DFT results

Q: What does r²SCAN+rVV10 give for PtSSe [P-3m1] (remark: doubtful: it relaxed to a cell whose proportions differ from the given one's by over 8%)?
A: The D(E) averaged from about 0.4 eV below to about 0.4 eV above EF is 0.095 states/eV per atom.

Q: What does PBE give for a neutral Sb vacancy in BaPtSb [P-6m2] (24-atom cell)?
A: The D(E) averaged from about 0.4 eV below to about 0.4 eV above EF is 0.549 states/eV per atom.

Q: What does vdW-DF-cx give for B on the C site (B_C) in Ti₂HfCN₂ [I4/mmm, no. 139] (substitution level 1/5)?
A: The D(E) averaged from about 0.4 eV below to about 0.4 eV above EF is 0.361 states/eV per atom.

Q: What does PBEsol give for Fe₆AlInC₂ [Fm-3m, no. 225]?
A: The D(E) averaged from about 0.4 eV below to about 0.4 eV above EF is 0.976 states/eV per atom, the spin polarization P close to the Fermi level is -41.05 % and the highest spin moment of any atom is 1.018 Bohr magnetons.

Task: estimate the PBE result for Hf on the Nb site (Hf_Nb) in Nb₂AlC MAX phase [P6₃/mmc, no. 194] (substitution level 1/16).
Answer: D(E) averaged from about 0.4 eV below to about 0.4 eV above EF 0.370 states/eV per atom

Task: estimate the revTPSS result for In on the Al site (In_Al) (14-fold site) in NiCu₃Al₄ [P4/mmm, no. 123] (x_In = 25%).
Answer: D(E) averaged from about 0.4 eV below to about 0.4 eV above EF 0.232 states/eV per atom

Task: estimate the r2SCAN result for Al [Fm-3m].
Answer: D(E) averaged from about 0.4 eV below to about 0.4 eV above EF 0.352 states/eV per atom

Task: estimate the r2SCAN result for fcc Sc.
Answer: D(E) averaged from about 0.4 eV below to about 0.4 eV above EF 1.793 states/eV per atom

Q: What does PBE give for K₂PbSiTe₄ [C2/m, no. 12]?
A: The D(E) averaged from about 0.4 eV below to about 0.4 eV above EF is 0.518 states/eV per atom.

Task: estimate the r²SCAN+rVV10 result for a neutral O vacancy defect (Vac_O) (5-fold site) in LuBa₂Cu₃O₆ [P4/mmm, no. 123] (supercell of 48 atoms).
Answer: D(E) averaged from about 0.4 eV below to about 0.4 eV above EF 0.192 states/eV per atom

Q: What does PBEsol give for Ag substituting for Cu (site 1 of 7) in CaHfCu7Hg3 [Pm] (7.14% Ag)?
A: The D(E) averaged from about 0.4 eV below to about 0.4 eV above EF is 0.463 states/eV per atom.

Task: estimate the PBEsol result for WMo4C5 [Amm2].
Answer: D(E) averaged from about 0.4 eV below to about 0.4 eV above EF 0.208 states/eV per atom